Relaxed structures from a DFT study of Hf on La's site next to interstitial H in La2O3 (P-3m1); on the O site with 4 La at 2.37 to 2.45 Å

They can include metastable forms, forms that only their symmetry keeps from distorting, and reference structures, such as a clean host or a free molecule. Many lattices were held, and may come from another functional. Learned potentials proposed many of the starting structures, and made any amorphous part.

A supercell with the defect (1 H, 1 Hf, 47 La and 72 O atoms), relaxed in r2SCAN:
121
Lattice="0 13.6321 0 11.8057 -6.816 0 0 -6.816 -12.254" pbc="T T T"
O 3.999 -6.875 -12.18
O 5.946 -3.451 -12.189
O 9.88 -3.346 -12.194
O 7.807 -0.058 -12.179
O 5.858 3.365 -12.188
O 1.925 3.47 -12.193
La 5.914 -8.036 -10.77
La 4.042 -4.62 -10.758
La 7.928 -4.541 -10.783
La 5.891 -1.22 -10.77
La 9.8 -1.087 -10.761
La 7.763 2.196 -10.758
La 3.878 2.275 -10.783
La 2.006 5.729 -10.76
La 9.878 -7.945 -10.69
La 0 -4.449 -10.736
La 1.929 -1.129 -10.691
La 0 2.45 -10.714
O 5.97 -5.754 -10.158
O 5.835 1.062 -10.158
O 7.926 -9.155 -10.142
O 9.922 -5.651 -10.1
O 1.988 -5.609 -10.15
O 3.879 -2.339 -10.141
O 7.886 -2.284 -10.092
O 1.883 1.165 -10.1
O 9.818 1.207 -10.15
O 3.92 4.533 -10.092
O 0 4.663 -10.085
O 0 -2.21 -9.912
O 7.844 -4.58 -8.394
O 3.961 2.236 -8.394
O 5.941 -8.003 -8.342
O 4.002 -4.579 -8.337
O 0 -4.487 -8.327
O 5.865 -1.187 -8.342
O 9.824 -1.097 -8.262
O 7.804 2.237 -8.337
O 1.981 5.719 -8.262
O 9.804 -7.926 -8.209
O 2.002 -1.109 -8.208
O 0 2.38 -8.209
La 5.935 -5.744 -7.66
La 7.857 -2.314 -7.657
La 5.87 1.072 -7.659
La 9.85 1.196 -7.666
La 3.949 4.502 -7.657
La 1.955 8.012 -7.667
La 9.809 -5.624 -7.629
La 3.93 -2.312 -7.634
La 0 -2.236 -7.564
La 1.997 1.192 -7.629
La 7.876 4.504 -7.634
La 0 4.639 -7.576
O 9.501 -3.502 -6.218
O 2.305 3.314 -6.218
O 0 7.082 -6.227
O 7.775 -6.782 -6.109
O 2.01 -3.472 -6.138
O 5.904 -3.417 -6.092
O 0 0.035 -6.068
O 4.031 0.034 -6.109
O 7.815 -0.01 -6.083
O 9.795 3.344 -6.139
O 5.902 3.399 -6.092
O 3.991 6.806 -6.083
O 0 4.505 -4.993
La 9.823 -1.153 -4.718
La 0 2.197 -4.658
La 1.982 5.662 -4.719
La 9.863 -7.9 -4.553
La 3.925 -4.546 -4.591
La 7.81 -4.501 -4.615
La 1.942 -1.084 -4.553
La 5.905 -1.113 -4.586
La 3.996 2.315 -4.615
La 7.88 2.269 -4.591
La 5.901 5.703 -4.586
La 0 9.042 -4.623
O 9.743 -5.609 -3.996
O 2.062 1.207 -3.995
O 0 11.297 -3.985
O 3.933 -2.267 -3.941
O 7.903 -2.226 -3.888
O 5.919 1.144 -3.863
O 9.832 1.084 -3.929
O 7.872 4.549 -3.941
O 3.903 4.59 -3.888
O 1.973 7.899 -3.929
O 5.886 7.96 -3.864
H 0 0.183 -2.936
O 10.193 -1.313 -2.316
O 0 2.761 -2.314
O 1.613 5.503 -2.316
O 5.962 -1.157 -2.102
O 2.053 -1.125 -2.131
O 7.916 2.243 -2.115
O 5.844 5.66 -2.102
O 9.752 5.692 -2.131
O 0 9.076 -2.098
O 3.89 9.059 -2.115
O 7.916 -4.521 -2.015
O 3.89 2.295 -2.015
La 9.989 -5.643 -1.617
La 1.817 1.173 -1.617
La 0 11.442 -1.557
La 3.966 -2.281 -1.491
La 8.01 -2.235 -1.525
La 9.877 1.047 -1.544
La 5.898 1.131 -1.477
La 7.84 4.534 -1.491
La 3.796 4.581 -1.525
La 1.929 7.862 -1.544
La 5.907 7.947 -1.477
Hf 0 4.592 -1.305
O 10.25 -3.118 -0.101
O 8.08 -0.085 -0.101
O 0 0.153 -0.086
O 1.556 3.698 -0.101
O 0 6.425 -0.128
O 3.725 6.73 -0.102
